compound; space group; system; method; remark; result
amorphous InGaZnO4; -; O atom (bonded to 2 In and 2 Zn at 1.94 to 2.17 Å), defect-free, melt-quenched sample 1; HSE06 on r2SCAN geometries; "such values missed their lab check; a learned potential made the glass"; quadrupole coupling C_Q of ¹⁷O 1.92 MHz
TaN; P-6m2; Ti on Ta's site, rich limits set by the pure elements or spontaneous vacancies, ignoring other compounds; PBEsol on r2SCAN geometries; not checked against measurements; "solution energy (Ta-rich, Ti from bulk Ti) -0.73 eV; solution energy (N-rich, Ti from bulk Ti) -3.40 eV"
adsorbed NH3 on clean NiAl(110); -; molecularly adsorbed at 1.08 per nm²; vdW-DF2; -; shortest bond from adsorbate N to surface Al 2.14 Å
(100)-oriented orthorhombic HfO2 on amorphous Al2O3; -; "O atom (bonded to 3 Al at 1.76 to 1.87 Å; 4.9 Å into the amorphous Al2O3 from the interface) in a stack"; r2SCAN ΔSCF on HSE06 geometries; "atoms' shifts narrowly missed their lab check; one small model of the interface; the band offset between the layers probably has the wrong sign"; core-level O 1s binding-energy shift (relative to the mean line inside the orthorhombic HfO2) 0.31 eV
reaction Ta(CH3O)5* + H* → Ta(CH3O)4* + CH3OH* on Si-terminated TaSi2(10-12); -; -; harmonic transition-state theory on rev-vdW-DF2; "this method missed its lab check on barriers; the saddle is only one stage's, and another may be higher; DFT didn't follow the whole path"; "log10 of the forward rate constant in s⁻¹ (200 °C, per site at unit coverages) -4.1; log10 of the forward rate constant in s⁻¹ (300 °C, per site at unit coverages) -1.2; log10 of the forward rate constant in s⁻¹ (400 °C, per site at unit coverages) 0.9; log10 of the backward rate constant in s⁻¹ (300 °C, per site at unit coverages) 0.2"
gas-phase reaction Zr(NMe2)4 → ZrH(NMe2)3 + MeN=CH2; -; -; PBE0-D3(BJ); not checked against measurements; "reaction enthalpy at 298 K 198.2 kJ/mol; reaction entropy at 298 K and 1 bar 161 J/(mol K)"
C; Fd-3m; under a constant hydrostatic tension of 2 GPa, in shear on (111) along [11-2], other stresses relaxed, stress and strain counted from the hydrostatic state; DFT (r2SCAN); -; "strain enthalpy (at 1.4% shear strain) 1.8 meV/atom; strain enthalpy (at 3.5% shear strain) 11.1 meV/atom; strain enthalpy (at 7% shear strain) 43.3 meV/atom; strain enthalpy (at 10.5% shear strain) 95.0 meV/atom; strain enthalpy (at 14% shear strain) 164.2 meV/atom; strain enthalpy (at 17.5% shear strain) 249.0 meV/atom"
TiB; Pnma; -; r2SCAN + Boltzmann transport; this method missed its lab check; "phonon-limited resistivity at 673 K (along a) 69.2 μΩ cm; phonon-limited resistivity at 673 K (along b) 26.6 μΩ cm; phonon-limited resistivity at 673 K (along c) 59.8 μΩ cm; phonon-limited resistivity at 673 K (averaged over directions) 43.6 μΩ cm"
a-Ga-Zn-O (cation ratio Ga:Zn = 1:5); -; "H atom (neighbours Zn at 1.58 Å (which has 2 O), Ga at 1.85 Å (4 O); nearest O at 2.48 and 2.56 Å) at an O vacancy holding one H (charge 0; as H on metal; the missing O was bonded to 1 Ga and 3 Zn; nearest metals Ga at 1.7 Å, Zn at 2.1 Å, Zn at 2.1 Å, Zn at 2.5 Å and Ga at 3.2 Å)"; DFT (r2SCAN); "not checked against measurements; a learned potential made the glass; this form is never the stable one in HSE06"; "isotropic ¹H hyperfine coupling 43.7 MHz; principal ¹H hyperfine value (smallest in size) 41.4 MHz; principal ¹H hyperfine value (middle in size) 43.2 MHz; principal ¹H hyperfine value (largest in size) 46.4 MHz"
clean C54-TiSi2(001) slab; -; C atom (bonded to H and 2 C, and to Ti of the surface) of intact adsorbed HfCp(NMe2)3, adsorbed at a surface density of 0.64 × 10¹⁴ per cm²; RPBE ΔSCF on r2SCAN+rVV10 geometries; "not checked against measurements; the thin slab distorts; the surface is metastable, as it has a lower form; partly dissociated, with a bond stretched by over 18%"; core-level C 1s binding-energy shift (relative to C bonded to H, 2 C and Hf in gaseous HfCp(NMe2)3, after adding the adsorbate-free surface's work function) -1.97 eV
cubic rocksalt (B1) Al0.75Sc0.25N with 2.08% gadolinium substitution on the cation sublattice; -; zero external stress, random alloy modelled by one Al35Sc12GdN48 SQS; r2SCAN+rVV10; -; "effective coordination number of Al 5.8; mean bond length of Al 2.061 Å; effective coordination number of Sc 5.9; mean bond length of Sc 2.159 Å; effective coordination number of Gd 5.9; mean bond length of Gd 2.244 Å"
Si; -; Ta(i), total magnetic moment 2 μB for q = +1 and 1 μB for q = 0; HISS; the spin is unsure; "mass-weighted displacement ΔQ between the charge states (+1/0) 1.12 amu^½ Å; largest displacement of an atom between the charge states (+1/0) 0.08 Å"
a-LiAl; -; melt-quench model; r2SCAN on PBEsol geometries; a learned potential made the glass; "density of states at the Fermi level 0.26 states/(eV atom); energy above the Fd-3m crystal 0.126 eV/atom"
Ge-substituted ZnO (P63mc, Zn-site dopant fraction 2.78%, dopant concentration 1.2×10²¹ cm⁻³); -; periodic charge-neutral doping, pristine r2SCAN lattice constants, SOC not included; LAK on r2SCAN geometries; not checked against measurements; "Fermi level above the conduction band edge (undoped host with as many electrons in rigid bands) 1.645 eV; density of states at the Fermi level (undoped host with as many electrons in rigid bands) 3.1e+21 per eV per cm³"
one Pd atom on free-standing pristine monolayer 1T-PtSe2; -; at the transition state for passing through; r2SCAN+rVV10; -; "distance from the sheet's mid-plane 0.31 Å; Bader charge of Pd 0.15 e; Hirshfeld moment of Pd 0.00 μB; net spin moment 0 μB; shortest Pd-Se distance 2.35 Å; shortest Pd-Pt distance 2.61 Å"
monoclinic HfO2(-111) hydroxylated with 2.3 terminal OH, 2.3 bridging OH and 2.3 H2O per nm²; -; etch step *Hf + *OH + HF(g) + NH3(g) → *Hf-F + H2O(g) + NH3(g) (HF turning OH into H2O, with NH3 as the proton's relay), in-plane supercell area: 1.31 nm2; r2SCAN+rVV10; "not checked against measurements; a better way to the gas may need less; a higher saddle may lie on the way; the saddle covers only a later part of the step"; overall barrier (largest rise from any state to a later one, desorption included) 1.94 eV